Calculated properties

hexagonal gallium nitride, pair made of the hydrogen interstitial and the nitrogen self-interstitial, charge 0, C1 symmetry, local vibrational mode: the highest of 8, mainly a stretch of N-H by PBEsol at r2SCAN's lattice → wave number within the harmonic approximation 3100 cm-1
4-layer stack of WSi2N4 in AbBcBbA BcCaCcB AbBcBbA BcCaCcB stacking, stacking notation starts at the bottom, capitals mark anions by rev-vdW-DF2 with spin-orbit coupling (remark: not checked against measurements) → absolute Γ-point VBM position (referenced to the vacuum above) -5.196 eV, share of the VBM partial charge density in layer 1 from the bottom 10 %, share of the VBM partial charge density in layer 2 from the bottom 10 %, share of the VBM partial charge density in layer 3 from the bottom 75 %, share of the VBM partial charge density in layer 4 from the bottom 5 %, conduction band minimum at K relative to the top vacuum level -3.320 eV
amorphous HfO2 with 6.7 OH per nm², trimethylamine adsorbed, 1.19 nm² cell, gas at 10 Pa by transition-state theory on r2SCAN+rVV10 (remark: not checked against measurements; one patch of a glass that a learned potential made) → log10(θ) at adsorption-desorption equilibrium for the intact molecule, 250 °C, reactions ignored -2.4
the product complex of the gas-phase ligand exchange SiH3N(CH3)2 + Zn(C2H5)2 → SiH2(CH2CH3)(N(CH3)2) + ZnH(C2H5), singlet by r2SCAN-D4//ωB97X-D3(BJ) (remark: not checked against measurements) → enthalpy relative to the separated reactants at 298 K -71.9 kJ mol⁻¹
one Ru atom on free-standing monolayer GaSe with one Se vacancy in the upper face by rev-vdW-DF2 on r2SCAN+rVV10 geometries (remark: not checked against measurements; the highest hop lies on one face, not in the crossing; assumes that the spin changes freely; leaving the opening costs more) → activation energy for penetration of the sheet from its lowest-energy site 5.32 eV
unsupported MgO(110) film (NaCl structure, Fm-3m, 10 cation layers), (2×2) surface cell, 2 × (O → NH) substitution per face per 50 Å² by LDA on r2SCAN+rVV10 geometries (remark: not checked against measurements; sensitive to the arrangement of H) → size of the vacuum-level shift from one face to the other 0.22 eV
CaPtIn2 (space group No. 63), crystal structure from r2SCAN, cell edges a, c, b in order of increasing length by HSE06 + Boltzmann transport with a constant mean free path (remark: not checked against measurements) → three-axis average of the transverse orbital MR at a field-mean free path product of 100 T nm 2.4 %, three-axis average of the transverse orbital MR at a field-mean free path product of 1000 T nm 52 %, orbital Δρ∥/ρ0 averaged over three axes at Bℓ = 100 T·nm 1.0 %, orbital Δρ∥/ρ0 averaged over three axes at Bℓ = 1000 T·nm 22 %
wurtzite Al0.67Sc0.33N with Ti on 8.33% of the cation sites and C on 8.33% of the anion sites, zero stress, single Al28Sc16Ti4C4N44 SQS, monodomain state by r2SCAN+rVV10 (remark: not checked against measurements) → C11 303 GPa, C12 158 GPa, C13 136 GPa, C33 185 GPa, C44 108 GPa
amorphous oxide with a metal composition of In:Ga:Zn = 5:1:6, Zn atom (bonded to 4 O; 3.97 Å from the defect) at interstitial H (charge +1; as a hydroxyl; nearest metals Zn at 2.3 Å, In at 2.4 Å, In at 2.5 Å, Zn at 2.6 Å and In at 3.0 Å) by LAK on r2SCAN geometries (remark: such values missed their lab check; a learned potential made the glass) → ⁶⁷Zn quadrupolar coupling constant C_Q 29.9 MHz
a single Co adatom on Al(111) by r2SCAN+rVV10 (remark: this method missed its lab check on metal adatoms; functionals disagree on its spin) → atomic adsorption energy with respect to the isolated atom (negative means binding) -3.165 eV
CF2O* → CFO* + F* on Ru(0001) by optB88-vdW//rev-vdW-DF2 (remark: not checked against measurements) → reaction energy at infinite separation of the adsorbed species -0.93 eV
HZO (space group No. 2), substitutional arsenic impurity at the hafnium site, ordered alloy by DFT-HSE06 → shortest As–O bond length, q = +1 1.80 angstrom, off-center displacement of As (charge state +1) 0.26 angstrom, shortest As–O bond length, q = -1 1.81 angstrom, off-center displacement of As (charge state -1) 0.40 angstrom
aqueous cleavage of the In-O bond of In(OH)2(H2O)-OSn(OH)3 (a cluster model of an oxide of In, Ga, Zn or Sn, such as IGZO or ITO) by acid hydrolysis with H3O⁺, with 3 extra water molecules treated explicitly, 1 mol L⁻¹ etchant, via hydrolysis by ωB97M-V/C-PCM//B3LYP-D4 (remark: this method missed its lab check; the change with temperature is unreliable; the metal has fewer neighbors than in many solids, so may react far more easily than its film; the metal may hold too few waters; ωB97M-V's barriers on metals are below measured ones; forms with a further bridge, which can be much lower, were left out) → log10(k_Eyring/s⁻¹) per bond at 80 °C with 1 mol/L etchant 2.4, log10(k_Eyring/s⁻¹) per bond at 160 °C with 1 mol/L etchant 3.9
intermediate in the aqueous cleavage of the Si-Si bond of Si(OH)F2-SiH3 (a cluster model of silicon) by water, 3 further explicit waters, in pure water, associative path; at this point: adduct by ωB97M-V/SMD//B3LYP-D4 → Si(central)–Si(leaving) Wiberg index 0.89, charge of the central Si in Knizia's intrinsic atomic orbital scheme 1.59 e, leaving-silicon IAO charge 0.29 e
amorphous oxide with a metal composition of In:Ga:Zn = 2:2:1, Ga atom (bonded to 4 O; 3.16 Å from the defect) at interstitial H (charge +1; as a hydroxyl; nearest metals Ga at 2.3 Å, Zn at 2.6 Å, Ga at 2.9 Å, In at 3.1 Å and Ga at 3.2 Å) by LAK on r2SCAN geometries (remark: such values missed their lab check; a learned potential made the glass; includes a lasting rearrangement of the glass) → ⁷¹Ga C_Q 19.8 MHz
gas-phase dissociation GaH2Et⁻ → GaH2 + C2H5⁻ by ωB97M-V//ωB97X-D3(BJ) (remark: not checked against measurements) → dissociation energy (T = 0 K) 3.34 eV
beta-silicon nitride, substitutional beryllium impurity at the silicon site, charge state -2, free-carrier scattering neglected, defect concentration 1 × 10²⁰ cm⁻³ by HSE06 (partly with r2SCAN force constants) + T-matrix and Boltzmann transport (remark: the same calculation in r2SCAN missed its lab check on dopants that give free carriers; the defect's scattering is probably a little low; the change in the bonds probably reaches beyond the atoms calculated; this method makes the pure crystal's conductivity far too high) → average phonon-defect relaxation rate 1/τ at 2 THz, force-constant change only 0.091 ns⁻¹, average phonon-defect relaxation rate 1/τ at 3 THz, force-constant change only 1.1 ns⁻¹, average phonon-defect relaxation rate 1/τ at 4 THz, force-constant change only 1.8 ns⁻¹, average phonon-defect relaxation rate 1/τ at 6 THz, force-constant change only 25 ns⁻¹, average phonon-defect relaxation rate 1/τ at 8 THz, force-constant change only 61 ns⁻¹, average phonon-defect relaxation rate 1/τ at 12 THz, force-constant change only 110 ns⁻¹
gas-phase reaction GaEt3(OH2) → GaEt3 + H2O by r2SCAN-D4//PBE0-D3(BJ) (remark: this method missed its lab check) → ΔH_diss(298 K) of the bond 40.6 kJ mol⁻¹
amorphous Al2O3 with 7.2 OH per nm², reaction O-H* + MoOCl4 → O-MoOCl3* + HCl at a full inhibitor layer of acetic acid (bound by AcOH + OH* → C2H3O2* + H2O; 5.4 per nm²), less one molecule per cell,, 1.11 nm² cell, gas at 10 Pa by transition-state theory on optB88-vdW//r2SCAN+rVV10 (remark: not checked against measurements; a surface atom is drawn up, over an unknown barrier; an unconfirmed saddle; one patch of a glass that a learned potential made; the reference layer relaxed to a lower form; the slab has a lower form; with estimated vibrations) → log10 of the net rate per site in s⁻¹ at 250 °C, ignoring competing reactions -6.7, log10 of the net rate per site in s⁻¹ at 400 °C, ignoring competing reactions -5.2, log10 of the net rate per site in s⁻¹ at 550 °C, ignoring competing reactions -4.1
the gas-phase dissociation GeH3(iPr) → GeH2(iPr) + H by B2GP-PLYP-D3(BJ)//ωB97X-D3(BJ) (remark: not checked against measurements) → bond dissociation energy (BDE) at 0 K 3.52 eV
formation of [Fe(C2O4)(H2O)4]⁺ from [Fe(H2O)6]³⁺ and C2O4²⁻ in aqueous solution with release of 2 H2O, ligand, in any protonation state: oxalate by ωB97M-V/SMD//B3LYP-D4 with 12 explicit outer waters (remark: this method missed its lab check; the method's mean absolute error on like measurements is 1.8 log units) → log₁₀ K_bind (25 °C) 10.0, standard reaction free energy ΔG° at 25 °C -57.2 kJ mol⁻¹
gaseous RuI2(CO)3, name: tricarbonyldiiodoruthenium by B2GP-PLYP-D3(BJ)//ωB97X-D3(BJ) (remark: not checked against measurements) → adiabatic ionization energy (AIE) including structural rearrangement of the cation 8.21 eV, AEA 3.02 eV
vapor-phase elimination of atomic H from MnH(CO) to give Mn(CO) by r2SCAN-D4//ωB97X-D3(BJ) (remark: not checked against measurements; a ligand is only loosely held, with no true bond) → bond dissociation energy (BDE) at 0 K 3.15 eV
SiF adsorbed on Si-terminated C49-TiSi2(021) (axes a < c < b) by RPBE//rev-vdW-DF2 (remark: the same calculation in rev-vdW-DF2 missed its lab check) → formation energy E_f with respect to gaseous HF, SiH4 and H2 -1.37 eV
amorphous InGaZnO4, O atom (neighbours Zn at 1.89 Å (which has 4 O), Ga at 1.97 Å (4 O), In at 2.37 Å (6 O), In at 2.37 Å (6 O); 1.89 Å from the defect) at an O vacancy (charge 0; the missing O was bonded to 1 In and 2 Ga; nearest metals Ga at 1.6 Å, Ga at 1.8 Å, In at 2.3 Å, Zn at 2.9 Å and Zn at 3.0 Å), 1 eV broadening, energy scale calibrated to ZnO's measured peak by LAK with a full core hole on r2SCAN geometries (remark: not checked against measurements; a learned potential made the glass) → O K-edge absorption cross section at the 1st of 3 peaks 0.95 Mb, O K-edge XAS peak cross-section (peak 2 of 3) 0.62 Mb, σ_peak (O K-edge XAS, peak 3 of 3) 0.71 Mb
SiH4 adsorbed on bare InAs(110), coverage 0.64 per nm², intact by ωB97M-V//r2SCAN+rVV10 (remark: the same calculation in r2SCAN+rVV10 missed its lab check) → adsorbate binding energy Eb (more negative = stronger binding) -0.37 eV
tBuOH adsorbed on bare Rh(111), adsorbed as the whole molecule, 1.01 per square nanometre by vdW-DF2 → shortest O(adsorbate)-Rh(surface) bond length 2.38 angstrom
α-tungsten, silver-vacancy complex, in the lowest-energy configuration along its migration path by DFT-PBEsol (remark: this method missed its lab check) → trace of the relaxation volume tensor -5.2 Å3
Ne–S pair (neutral atoms, isolated), different orbitals for different spins, lowest state found by scalar-relativistic r2SCAN → ⟨S²⟩(R = 1.4 Å) 0.00, ⟨S²⟩(R = 1.5 Å) 0.00, ⟨S²⟩(R = 1.6 Å) 0.00, ⟨S²⟩(R = 1.8 Å) 2.01, ⟨S²⟩(R = 2 Å) 2.01, ⟨S²⟩(R = 2.2 Å) 2.01
gas-phase silylation CoCp(CO)2 + SiH4 → Co(SiH3)(CO)2 + CpH by r2SCAN-D4 on a saddle from the learned potential OrbMol-v2 (remark: not checked against measurements; DFT didn't confirm this saddle) → relative electronic energy ΔE of the singlet TS (separated reactants as zero) 169.3 kJ mol⁻¹
boron-doped wurtzite AlN (8.33% of cation sites) with dopants filling consecutive basal planes in turn, σ = 0, Al44B4N48 supercell by DFT-PBEsol → piezoelectrically stiffened longitudinal sound velocity along the c axis 11.01 km s⁻¹
gas-phase dissociative ionization e⁻ + GeCl3(OMe) → GeCl2(OMe)⁺ + Cl + 2 e⁻ by PBE0-D3(BJ)//ωB97X-D3(BJ) (remark: not checked against measurements) → minimum energy thermochemically required for the reaction at 0 K 11.87 eV